At the HSE06 level, Y6NiI10 (P-1) shows a calculated widest band gap in the vicinity of the Fermi level of 0.994 eV and a calculated energy separation between the highest filled and lowest empty states of 0.994 eV. According to PBEsol, Ca1 P1 (P-62m, hexagonal) has a photon energy at which the absorption coefficient reaches 10 μm⁻¹ of 1.690 eV, a reflectance (589 nm) of 30.30 %, a n(589 nm) of 3.233, an absorption index k at 589 nm of 0.797, a n(193 nm) of 1.553 and an absorption index k at 193 nm of 1.615. According to HISS, a (11-20) film of ordered Mg0.5Hg0.5I (film thickness ~8 Å, plane indexed on the ordered lattice) has an electron affinity of 2.9 eV. According to MS2, Sc4Ir2Pt (R-3m) has a density of electronic states g(E) within roughly 0.4 eV on either side of the Fermi level of 0.505 states/eV per atom. According to r²SCAN+SOC, the (001) facet of K2 O4 U1 (I4/mmm, tetragonal) (6.6 Å thick) has an E_vac − E_VBM of 3.5 eV. According to r²SCAN, the neutral O vacancy (site 1 of 4) in Cu2 O4 Zn1 (R3m, rhombohedral) (supercell size: 28 atoms, reference: pure elements) has a formation energy of 0.3 eV. At the PET-OMAD-S (machine-learned potential) level, the (010) surface of La3Pt3P2 (Cmcm) (11.0 Å film) shows a surface energy per unit area of 0.8 J/m2. At the r²SCAN level, Au2 In1 Zn2 (I4/mmm, tetragonal) shows an average volume per atom of 18 Å³/atom. According to PBEsol, a Pd-for-Co substitution (13-fold site) in Co3 Ti5 (P4/mmm, tetragonal) (1 in every 12 substituted) has a substitutional energy of 0.0 eV. According to r²SCAN, Ba1 Ga2 Pd2 Y1 (P-3m1, trigonal) has a lattice parameter a of 4.504 angstrom, a lattice parameter c of 8.039 angstrom, a volumetric mass density of 6.803 g/cm^3, a ⟨dNN⟩ of 2.830 angstrom and a shortest interatomic distance of 2.601 angstrom. According to HISS, the (110) facet of Ag4 Ba3 La1 (P4/mmm, tetragonal) (13.9 Å thick) has an electron work function of 2.5 eV. According to AM05, Ga2 La1 (Fd-3m, cubic) has a density of electronic states g(E) within roughly 0.4 eV on either side of the Fermi level of 0.582 states/eV per atom.